First-principles data

| Crystal | Symmetry | System | Functional | Remark | Result | observed |
|---|---|---|---|---|---|---|
| ScBi | Fm-3m | on the lattice of ScSb | DFT-PBE | - | near-Fermi-level density of states (DOS, window half-width ≈ 0.2 eV) 0.194 states/eV per atom; ⟨v_F⟩ 6.578 10⁵ m/s; Hill shear modulus 36.22 GPa; VRH Young's modulus 94.19 GPa; C11 181.2 GPa; C12 27.37 GPa | - |
| Ca2PH | P-6m2 | at 6 GPa | DFT-r2SCAN | - | lattice parameter along the a axis 4.550 Å; length of lattice vector c 5.313 Å; crystallographic density D_x 1.955 g/cm^3; mean nearest-neighbour distance 2.627 Å; mean distance d_avg of the 5 nearest atoms from the Ca site 2.639 Å | - |
| CuPt-ordered In0.5Ga0.5P | - | - | DFT-PBEsol | - | lowest zone-centre optic mode frequency (negative when imaginary) 62.99 cm-1 | - |
| LiMnO2 | R3m | - | DFT-PBE | not the ground state | lattice parameter along the a axis 2.961 Å; length of lattice vector c 15.29 Å; crystallographic density D_x 4.027 g/cm^3; mean nearest-neighbour distance 2.060 Å | LiMnO2 (orthorhombic, Pmmn): density = 4.2 g/cm³ |
| CeAgCuGe2 | I-4m2, no. 119 | +0.5% biaxial strain in the (001) plane | DFT-PBEsol | - | maximum local spin moment 0.719 Bohr magnetons | - |
| HfSi2O6 | C2/c, no. 15 | - | DFT-PBEsol | doubtful | conduction-band effective mass 1.10 m₀ | - |
| L11 NiCu | - | -2.4% uniaxial strain along [1-100], other dimensions held | DFT-PBEsol | - | theoretical bandgap 0.0 eV | - |
| TaTi3Si4 | Pmmm, no. 47 | +2.4% biaxial strain in the (100) plane, other dimensions held | DFT (LDA) | - | mean nearest-neighbour distance 2.605 Å; shortest Ta–X distance (X in the first shell) 2.638 Å; maximum distance from Ta to its first-shell neighbors 2.919 Å | - |
| ordered In0.5Al1.5O3 | R3, no. 146 | +2.4% biaxial strain in the (0001) plane, other dimensions held | DFT-PBEsol | - | mean biaxial stress (tension positive) 12.23 GPa | - |
| ordered Hg0.5Cd0.5S0.5Se0.5 | Pmm2, no. 25 | on the lattice of HgZnSSe | DFT (LDA) | without LO-TO splitting | highest-frequency Γ mode without LO–TO splitting 318 cm-1 | - |
| ordered LiTa0.5Nb0.5O3 | R3, no. 146 | +2% biaxial strain in the (0001) plane, other dimensions held | DFT-PBE | doubtful | conduction-band effective mass 1.43 m₀ | - |
| Hf2N | P42/mnm, no. 136 | +3.6% biaxial strain in the (001) plane, other dimensions held | SevenNet-l3i5 (machine-learned potential) | without LO-TO splitting | highest-frequency Γ mode without LO–TO splitting 399 cm-1 | - |